Calculated properties

Within HSE06+D3, CdZnGe2As4 (I-4, tetragonal) is found to have a volume of 23.0 Å³/atom.

Within strained cells' stresses (r2SCAN+rVV10), chalcopyrite ZnSiAs2 (I-42d, tetragonal) is found to have a P-wave modulus M as provided to AMSET of 145 GPa.

Within DFT-r2SCAN, CaAlSiH (P3m1, trigonal) is found to have a volume of 17.4 Å³/atom.

Within DFT-r2SCAN, LaGa2 (P6/mmm) (element: Ga) is found to have a Ga EFG Vzz of -0.21 10²¹ V/m², a ηQ(Ga) of 0.00, a nuclear quadrupole coupling constant (NQCC) of gallium-69 of 0.87 MHz and a pure quadrupole resonance frequency of ⁶⁹Ga of 0.43 MHz.

Within Boltzmann equation in r2SCAN+rVV10, with Hg's mass set to 112.4, HgCdTeSe (R3m, rhombohedral) (temperature: 300, mass of: Hg, mass: 112.4) is found to have an average frequency-normalised phonon broadening at 300 K from Boltzmann transport in r2SCAN with a modified mass for one element of 8.99 %.

HgTe (F-43m) (temperature: 300) was studied in DFT-PBEsol, where its τ_4ph⁻¹/τ_tot⁻¹ of heat-carrying modes (300 K, BTE, PBEsol) equals 64.0 % and its Λ50 (PBEsol phonon BTE, 300 K) equals 92.1 nm.

Within DFT-r2SCAN, the (11-21) surface of Sc3Co2In4 (P-6) is found to have a surface formation energy of 1.23 J/m².

Within DFT-HSE06, GdAuTe2 (P-42_1m, tetragonal) is found to have a calculated minimum direct band gap of 0.90 eV and a calculated fundamental gap including spin–orbit effects of 0.73 eV.

Within DFT-HSE06, Sr4BiNTe (P4/nmm, tetragonal) is found to have a calculated minimum direct band gap of 1.49 eV.

Within the Bethe-Salpeter equation for an X-ray absorption spectrum (on r2SCAN's bands), WNCl3 (P-1, triclinic) (remark: at one of N's 2 sites) is found to have a X-ray absorption cross section at the first maximum of the nitrogen K edge from the Bethe–Salpeter equation of 3.20 Mb.

MgZnPN3 (Cc, monoclinic) was studied in r2SCAN+rVV10, where its theoretical density equals 4.26 g/cm3, its ΔE vs. competing phases equals 1 meV per atom and its crystal binding energy relative to isolated atoms equals 4.46 eV/atom.

KNaMg2Si4O10F2 (C2/m) was studied in AMSET without the carriers' screening of phonons (r2SCAN's bands fitted to HSE06's, with spin-orbit coupling), where its AMSET-calculated electron mobility μe at 600 K equals 6 cm²/(V s), its n-type PF_max at 600 K calculated with AMSET equals 1.1 μW/(cm K²), its S (AMSET, ne = 10¹⁹ cm⁻³, T = 600 K) equals -280 uV/K, its ZT at optimal n-type doping (T = 600 K, assumed κL) equals 0.06, its electron mobility μe at 600 K along the second-highest-mobility axis (AMSET) equals 6 cm²/(V s) and its inverse electron lifetime due to polar phonons in the impurity-free crystal at 600 K equals 543.4 per ps.